Computed values

Within DFT (r2SCAN), Ru diffusion along the Σ3 (112)[1-10] symmetric tilt grain boundary in fcc Cu (remark: this method missed its lab check) is found to have a segregation energy from the Cu lattice interior, most stable bulk site as reference (negative = stable segregation) of -0.08 eV.

Zr diffusion along the coincidence interface of Cu(111) with Ta-terminated WC-type TaN(0001) (matched at 4:3 surface cells, rotated by 30°, TaN strained by -0.6% and -0.6%) was studied in DFT (PBEsol) (remark: the same calculation in r2SCAN missed its lab check; an idealized interface), where its segregation energy from the Cu lattice interior, most stable bulk site as reference (negative = stable segregation) equals -0.19 eV.

Within RPBE, H diffusion along the coincidence interface of Cu(111) with N-terminated wurtzite AlN(000-1) (matched at 13:9 surface cells, rotated by 13.9°, AlN strained by -2.2% and -2.2%) (remark: the same calculation in r2SCAN missed its lab check; an idealized interface; some host atoms leave their sites in the lowest form; the cell's two interfaces act on each other across the thin layer) is found to have a segregation energy from the Cu lattice interior, most stable bulk site as reference (negative = stable segregation) of -1.21 eV.

Mg diffusion along the coincidence interface of Cu(111) with N-terminated TiN(111) (matched at 4:3 surface cells, rotated by 30°, TiN strained by -2.4% and -2.4%) was studied in RPBE (remark: the same calculation in r2SCAN missed its lab check; an idealized interface), where its segregation energy from the Cu lattice interior, most stable bulk site as reference (negative = stable segregation) equals -1.25 eV.

Pd diffusion along the Cu(111)/β-Si3N4(0001) coincidence interface (9:1 lattice match, 0° rotation, strains of -0.3% and -0.3% in Si3N4) was studied in DFT (r2SCAN) (remark: this method missed its lab check; an idealized interface), where its segregation energy from the Cu lattice interior, most stable bulk site as reference (negative = stable segregation) equals -0.14 eV.

Within RPBE, F diffusion along the coincidence interface of Cu(111) with bcc Ta(110) (14:10 lattice match, 10.2° rotation, strains of 3.1% and -2.7% in Ta) (remark: the same calculation in r2SCAN missed its lab check; an idealized interface) is found to have a segregation energy from the Cu lattice interior, most stable bulk site as reference (negative = stable segregation) of -1.48 eV.